Relaxed structures from a DFT study of the reaction Si3H8* → SiH3SiHSiH3* + H* on Si-terminated tetragonal MoSi2(112) precovered with 1.8 C6H6 per nm²

They can include metastable forms and reference structures, such as a clean host or a free molecule. Learned potentials proposed many of the starting structures, and made any amorphous part.

A slab (C18H18Mo32Si80), relaxed in rev-vdW-DF2 with the first 64 atoms held:
148
Lattice="12.8556 0 0 -0.0108 12.8556 0 0 0 25" pbc="T T F"
Si 0.033 0.033 6
Si 6.461 0.033 6
Si 3.244 3.247 6
Si 9.672 3.247 6
Si 0.028 6.461 6
Si 6.456 6.461 6
Si 3.239 9.675 6
Si 9.667 9.675 6
Si 4.03 0.817 6.673
Si 10.458 0.817 6.673
Si 0.814 4.031 6.673
Si 7.242 4.031 6.673
Si 4.025 7.245 6.673
Si 10.453 7.245 6.673
Si 0.808 10.459 6.673
Si 7.236 10.459 6.673
Mo 1.63 1.631 7.321
Mo 8.058 1.631 7.321
Mo 4.841 4.845 7.321
Mo 11.269 4.845 7.321
Mo 1.624 8.059 7.321
Mo 8.052 8.059 7.321
Mo 4.836 11.273 7.321
Mo 11.263 11.273 7.321
Si 5.657 2.445 7.968
Si 12.085 2.445 7.968
Si 2.44 5.659 7.968
Si 8.868 5.659 7.968
Si 5.652 8.873 7.968
Si 12.079 8.873 7.968
Si 2.435 12.087 7.968
Si 8.863 12.087 7.968
Si 0.015 0.015 8.641
Si 6.443 0.015 8.641
Si 3.226 3.229 8.641
Si 9.654 3.229 8.641
Si 0.01 6.443 8.641
Si 6.438 6.443 8.641
Si 3.221 9.657 8.641
Si 9.649 9.657 8.641
Mo 4.042 0.829 9.289
Mo 10.47 0.829 9.289
Mo 0.826 4.043 9.289
Mo 7.253 4.043 9.289
Mo 4.037 7.257 9.289
Mo 10.465 7.257 9.289
Mo 0.82 10.471 9.289
Mo 7.248 10.471 9.289
Si 1.642 1.643 9.937
Si 8.069 1.643 9.937
Si 4.853 4.857 9.937
Si 11.281 4.857 9.937
Si 1.636 8.071 9.937
Si 8.064 8.071 9.937
Si 4.847 11.285 9.937
Si 11.275 11.285 9.937
Si 5.639 2.427 10.609
Si 12.066 2.427 10.609
Si 2.422 5.641 10.609
Si 8.85 5.641 10.609
Si 5.633 8.855 10.609
Si 12.061 8.855 10.609
Si 2.417 12.069 10.609
Si 8.845 12.069 10.609
Mo 0.026 0.017 11.233
Mo 0.013 6.447 11.23
Mo 6.439 6.454 11.233
Mo 6.442 0.015 11.256
Mo 3.226 3.226 11.256
Mo 9.646 3.221 11.263
Mo 3.226 9.662 11.275
Mo 9.646 9.656 11.256
Si 4.034 0.802 11.849
Si 7.221 10.463 11.849
Si 10.445 0.822 11.872
Si 0.816 4.026 11.873
Si 7.247 4.018 11.872
Si 4.013 7.246 11.872
Si 10.448 7.247 11.873
Si 0.809 10.447 11.872
Si 1.623 1.655 12.7
Si 11.275 4.852 12.743
Si 8.076 8.052 12.7
Si 8.06 1.633 12.795
Si 4.863 4.858 12.755
Si 1.641 8.075 12.753
Si 4.832 11.269 12.764
Si 11.276 11.295 12.754
Mo 12.054 2.415 13.134
Mo 2.404 5.63 13.131
Mo 8.838 5.628 13.134
Mo 12.051 8.837 13.131
Mo 5.618 2.422 13.151
Mo 5.62 8.824 13.168
Mo 8.839 12.048 13.151
Mo 2.386 12.056 13.167
Si 0.076 0.093 13.816
Si 0.084 6.518 13.809
Si 6.517 6.502 13.816
Si 6.467 0.038 13.855
Si 3.211 3.317 13.874
Si 9.678 3.252 13.88
Si 9.738 9.641 13.874
Si 3.232 9.667 13.884
Si 3.861 0.907 14.289
Si 7.328 10.286 14.288
Si 10.55 0.63 14.475
Si 0.579 4.129 14.481
Si 7.066 4.114 14.475
Si 4.116 6.986 14.486
Si 10.551 7.01 14.481
Si 0.56 10.542 14.487
C 10.982 0.253 16.422
C 6.681 4.549 16.42
C 0.227 4.569 16.438
C 4.547 6.591 16.431
C 10.992 6.658 16.438
C 0.16 10.977 16.431
C 12.424 0.527 16.636
C 0.532 6.004 16.64
C 6.953 5.991 16.634
C 5.971 6.93 16.648
C 12.426 6.964 16.64
C 0.497 12.402 16.648
C 5.251 4.211 16.655
C 11.647 4.268 16.685
C 4.276 5.144 16.657
C 10.693 5.222 16.685
C 11.569 10.704 16.657
C 10.635 11.679 16.658
H 12.742 1.564 16.763
H 4.998 3.16 16.815
H 3.242 4.835 16.822
H 1.576 6.301 16.759
H 7.99 6.311 16.759
H 6.234 7.983 16.778
H 12.722 8.009 16.759
H 11.26 9.67 16.823
H 9.584 11.424 16.818
H 1.55 12.665 16.779
H 11.361 3.229 16.857
H 9.654 4.934 16.858
H 10.327 0.938 16.986
H 0.906 3.904 16.999
H 7.366 3.895 16.986
H 3.866 7.248 16.998
H 10.326 7.336 17
H 0.817 10.296 16.999
